Simulation summary

compound; symmetry; case; method; remark; result; experiment
CoAgCu3; R3m; (0001) plane strained biaxially by -1%; DFT (r2SCAN); -; "density of states within about 0.2 eV of the Fermi level 0.412 states/eV per atom; spin polarisation near the Fermi level -33.51 %; largest spin moment on one atom 1.950 μB; energy relative to the unstrained cell 2.820 meV/atom; mean in-plane stress, positive in tension -3.425 GPa"; -
HfMnIr; Imma; -; DFT (r2SCAN); -; "density of states within about 0.2 eV of the Fermi level 0.765 states/eV per atom; largest spin moment on one atom 2.942 μB"; -
HfZrVS6; R3; -; optB88-vdW; -; "density of states within about 0.2 eV of the Fermi level 0.559 states/eV per atom; spin polarisation near the Fermi level 97.29 %; largest spin moment on one atom 1.076 μB"; -
Cs2NaNbOF5; I4mm; -; DFT (LDA); -; density of states within about 0.2 eV of the Fermi level 0.542 states/eV per atom; -
NbMo2S4Se2; P3m1; -; vdW-DF2; -; density of states within about 0.2 eV of the Fermi level 0.326 states/eV per atom; -
Fe5PtCoNi3; P4mm; (001) plane strained biaxially by +0.8%; MGGAC; -; "density of states within about 0.2 eV of the Fermi level 0.646 states/eV per atom; spin polarisation near the Fermi level -61.32 %; largest spin moment on one atom 3.061 μB"; -
ε-tantalum nitride; P-62m; uniaxial [1-100] strain of +1%; DFT (r2SCAN); doubtful: the average over energy may be far from the value at the Fermi level itself, and can even change the other way; density of states within about 0.2 eV of the Fermi level 0.088 states/eV per atom; -
Ir2SnPb7; Cm; +1.5% biaxial strain in the (001) plane; rSCAN; -; density of states within about 0.2 eV of the Fermi level 0.434 states/eV per atom; -
As2O2Se; I4/mmm; -; vdW-DF-cx; -; density of states within about 0.2 eV of the Fermi level 0.070 states/eV per atom; -
Hf2AlC MAX phase; -; -; optB88-vdW; -; density of states within about 0.2 eV of the Fermi level 0.281 states/eV per atom; -
Ta3Ga4; Immm; -; DFT (r2SCAN); -; density of states within about 0.2 eV of the Fermi level 0.451 states/eV per atom; -
Au3Ni4Si; P4/mmm; at 9 GPa; HLE17; -; density of states within about 0.2 eV of the Fermi level 0.604 states/eV per atom; -
TaAu8; I4/mmm; -; DFT (LDA); -; density of states within about 0.2 eV of the Fermi level 0.400 states/eV per atom; -
CuAl5; P-3m1; -; DFT (PBEsol); -; density of states within about 0.2 eV of the Fermi level 0.412 states/eV per atom; -
ScTe; P63/mmc; +2% biaxial strain in the (0001) plane; LDA (VWN); -; density of states within about 0.2 eV of the Fermi level 0.638 states/eV per atom; -
WRu8; I4/mmm; under +3% shear between [001] and [110]; DFT (PBEsol); -; "density of states within about 0.2 eV of the Fermi level 1.069 states/eV per atom; energy relative to the unstrained cell 9.375 meV/atom; shear stress 7.331 GPa"; -
HfNb2P; Cmcm; at 20 GPa; LAK; -; density of states within about 0.2 eV of the Fermi level 0.387 states/eV per atom; -
TiFe2CoNi; P4mm; at the lattice parameters of MnFe2CoNi; HISS; -; "density of states within about 0.2 eV of the Fermi level 0.331 states/eV per atom; spin polarisation near the Fermi level -23.33 %; largest spin moment on one atom 3.179 μB"; -
YCoIr4; Cmmm; at 5 GPa; r²SCAN+rVV10; -; density of states within about 0.2 eV of the Fermi level 1.223 states/eV per atom; -
A15 tantalum; -; -; DFT (PBEsol); -; density of states within about 0.2 eV of the Fermi level 1.034 states/eV per atom; -
MgAuP; P63/mmc; -; DFT (LDA); -; density of states within about 0.2 eV of the Fermi level 0.205 states/eV per atom; -
PtPd6Cd; P4/mmm; -; DFT (LDA); -; density of states within about 0.2 eV of the Fermi level 1.636 states/eV per atom; -
VPt3Zn2; P4/mmm; -; DFT (r2SCAN); -; density of states within about 0.2 eV of the Fermi level 0.506 states/eV per atom; -
MnNi3Co3Pt; P4mm; -; DFT (r2SCAN); -; "density of states within about 0.2 eV of the Fermi level 0.653 states/eV per atom; spin polarisation near the Fermi level -51.31 %; largest spin moment on one atom 3.743 μB"; -
V4TiC5; R-3m; at 3 GPa; AM05; -; density of states within about 0.2 eV of the Fermi level 0.413 states/eV per atom; -
Co8Cu; I4/mmm; -; DFT (r2SCAN); -; "density of states within about 0.2 eV of the Fermi level 0.655 states/eV per atom; spin polarisation near the Fermi level -63.08 %; largest spin moment on one atom 1.842 μB"; -
Ca2PtAu; Amm2; uniaxial [100] strain of +2.4%; vdW-DF2; -; "density of states within about 0.2 eV of the Fermi level 0.390 states/eV per atom; mean Fermi velocity 6.394 10⁵ m/s; uniaxial stress, positive in tension 1.036 GPa"; -
Mn3Pt; Pm-3n; spins 120° order; DFT (LDA); -; "density of states within about 0.2 eV of the Fermi level 1.407 states/eV per atom; largest spin moment on one atom 0.884 μB"; Mn3Pt (phase not stated): ordered moment = 3 μB (for Mn, 77 K, atomically ordered)
FeNi2Te4; C2/m; -; AM05; -; "density of states within about 0.2 eV of the Fermi level 0.823 states/eV per atom; spin polarisation near the Fermi level -14.35 %; largest spin moment on one atom 0.532 μB"; -
ZrPdCuIn; F-43m; -; WC; -; "density of states within about 0.2 eV of the Fermi level 0.396 states/eV per atom; mean Fermi velocity 4.770 10⁵ m/s"; -
Ti2W2N3; I4/mmm; -; DFT (r2SCAN); -; density of states within about 0.2 eV of the Fermi level 0.334 states/eV per atom; -
YPt2Ge2; P4/nmm; at the lattice parameters of UPt2Ge2; DFT (r2SCAN); -; density of states within about 0.2 eV of the Fermi level 0.488 states/eV per atom; -